TiSnS2Te2 in P3m1, Ga substituting for Sn, 1 in 4 by PBE+D3(BJ) (remark: doubtful) -> DOS within ~0.4 eV of EF 0.452 states/eV per atom
δ-AuSn in P63/mmc, Cu-for-Au substitution, 25% Cu by PBE -> DOS within ~0.4 eV of EF 0.362 states/eV per atom
ordered Si0.5Ge0.25Sn0.25 in R3m by PBE -> DOS within ~0.4 eV of EF 0.091 states/eV per atom
MoNbS4 in P-6m2, Sb-for-S substitution (next to 3 Nb), 2.78% Sb by rVV10 (remark: doubtful: the average over energy may be far from the value at the Fermi level itself, and can even change the other way) -> DOS within ~0.4 eV of EF 0.355 states/eV per atom
ordered TaWSe2.5Te1.5 in P3m1, P-for-Se substitution (site 2 of 5), 1 in 15 by optB88-vdW (remark: doubtful) -> DOS within ~0.4 eV of EF 0.438 states/eV per atom
TaWMoP3 in P3m1, neutral O interstitial, 24-atom cell by PBE -> DOS within ~0.4 eV of EF 0.396 states/eV per atom
LaPbSiZn3 in P63/mmc by WC (remark: doubtful) -> DOS within ~0.4 eV of EF 0.473 states/eV per atom
tetragonal tungsten silicide in I4/mmm, Ga-for-Si substitution, 25% Ga by PBE -> DOS within ~0.4 eV of EF 0.280 states/eV per atom
1T-platinum ditelluride, neutral vacancy on the Te sublattice, 27-atom cell by PBE (remark: doubtful) -> DOS within ~0.4 eV of EF 0.413 states/eV per atom
YCI, neutral Y vacancy in a sheet, 24-atom cell by r2SCAN -> DOS within ~0.4 eV of EF 0.204 states/eV per atom
L12 NbRu3 in Pm-3m by PBE -> DOS within ~0.4 eV of EF 1.114 states/eV per atom
C2NbSi in P3m1, N-for-C substitution (next to 3 Nb and 1 Si), 25% N by r2SCAN -> DOS within ~0.4 eV of EF 0.348 states/eV per atom